Computed values

crystal  case  theory  remark  change in band position relative to the Fermi level in cation plane 1 on introducing the defect [eV]  change in band position relative to the Fermi level in cation plane 2 on introducing the defect [eV]  change in band position relative to the Fermi level in cation plane 3 on introducing the defect [eV]  change in band position relative to the Fermi level in cation plane 4 on introducing the defect [eV]  change in band position relative to the Fermi level in cation plane 5 on introducing the defect [eV]  change in band position relative to the Fermi level in cation plane 6 on introducing the defect [eV]
a shorted capacitor of polar (Pca21) Hf0.5Zr0.5O2 (111) between Ru(0001) electrodes  6 cation planes thick, ordered alloy, hcp Ru strained to fit the film, abrupt single-domain model, polarization counted from cubic fluorite, polarized from bottom to top, with one added O atom just under cation plane 2 from the bottom (by its place in the cubic fluorite), one per 45 Å², neutral cell, planes counted from the interface that the polarization points away from  r2SCAN+rVV10  not checked against measurements; the defect is spread over several sites  0.30  0.37  0.42  0.28  0.16  0.04
polar Pca2_1 Hf0.5Zr0.5O2(001) slab between the Ta faces of two TaN(111) electrodes shorted together  8 cation planes thick, ordered alloy, rock-salt TaN strained to fit the film, abrupt single-domain model, polarization counted from cubic fluorite, polarized from bottom to top, with one O moved from the film's outermost layer into the electrode at the top interface, one per 79 Å², neutral cell, planes counted from the interface that the polarization points away from  r2SCAN+rVV10  not checked against measurements; an electrode reconstructed; the vacancy moved or changed its form; the defect is spread over several sites  0.00  -0.03  -0.06  -0.09  -0.11  -0.13
MFM capacitor at V = 0 (film: Pca21 Hf0.5Zr0.5O2 (001), both electrodes: Mo (110))  8 cation planes thick, ordered alloy, bcc Mo strained to fit the film, abrupt single-domain model, polarization counted from cubic fluorite, polarized from bottom to top, with one O vacancy in the outermost layer at the top interface, one per 79 Å², neutral cell, planes counted from the interface that the polarization points away from  r2SCAN+rVV10  not checked against measurements  0.01  0.04  0.06  0.08  0.09  0.08
wurtzite AlN(0001) thin-film capacitor with its top and bottom W(110) electrodes shorted together  8 cation planes thick, bcc W strained to fit the film, abrupt single-domain model, polarized from bottom to top, with one N moved from the film's outermost layer into the electrode at the top interface, one per 42 Å², neutral cell, planes counted from the interface that the polarization points away from  r2SCAN+rVV10  not checked against measurements  -0.05  -0.19  -0.33  -0.48  -0.63  -0.77
wurtzite AlN(0001) thin-film capacitor with its top and bottom Mo(110) electrodes shorted together  8 cation planes thick, bcc Mo strained to fit the film, abrupt single-domain model, polarized from bottom to top, with one N moved from the film's outermost layer into the electrode at the bottom interface, one per 42 Å², neutral cell, planes counted from the interface that the polarization points away from  r2SCAN+rVV10  not checked against measurements  -0.22  -0.05  -0.03  -0.03  -0.03  -0.03